First-principles data

According to mBEEF, tetragonal Au4HfSc [P4/mmm] (remark: doubtful: it includes the strain energy of another functional's geometry) has a formation energy of -0.86 eV/atom.

According to r2SCAN+SOC, hexagonal Ga5IrZr3 [P-62m] (remark: doubtful: it includes the strain energy of another functional's geometry) has a formation energy of -0.75 eV/atom.

At the r2SCAN level, a neutral vacant tellurium site in monoclinic HfPTe [C2/m] (30-atom cell, from the pure elements) shows a formation energy of 2.46 eV.

According to optB88-vdW, a cadmium dopant on a gold site in L10 AuCu [P4/mmm] (1 in 16) (remark: doubtful: it includes the strain energy of another functional's geometry) has a substitution energy of 0.12 eV.

According to PBEsol, a neutral indium self-interstitial in cubic In3RuY [Pm-3m] (30-atom cell, from the pure elements) has a formation energy of 2.64 eV.

At the r2SCAN+SOC level, a neutral vacant tantalum site (site 5 of 7) in orthorhombic Nb3Ta13 [Amm2] (32-atom cell, Nb-rich) (remark: doubtful: it includes the strain energy of another functional's geometry) shows a formation energy of 2.94 eV.

At the PBEsol level, neutral antisite selenium on the sulfur sublattice (site 1 of 2) in monoclinic Cd5S2SeTe2 [Cm] (30-atom cell, from the pure elements) shows a formation energy of 0.11 eV.

At the r2SCAN level, beryllium at a substitutional site (site 2 of 3) in open-framework silicon (Si24) (2.78% Be) shows a calculated gap between filled and empty levels of 0.000 eV.

According to PET-MAD-S 1.6 (machine-learned potential), rhombohedral GeN8Sn5 [R-3m] has a volume of 12.6 Å³/atom.

At the PBEsol level, Ru substituting for Sb in famatinite Cu3SbS4 [I-42m] (1 in 4) shows a density of states within about 0.4 eV of the Fermi level of 0.359 states/eV per atom.

At the PBEsol level, the hexagonal GeNiZr(11-20) surface [P6_3mc] (4.1 Å film) shows a density of states within about 0.2 eV of the Fermi level of 0.640 states/eV per atom.

According to r2SCAN, a tantalum dopant on a hafnium site in cubic CHfRu3 [Pm-3m] (1 in 8) has a lattice constant a of 4.055 Å, a mean distance from the doped site to its 12 nearest neighbours of 2.825 Å and a change in volume per atom of -0.333 %.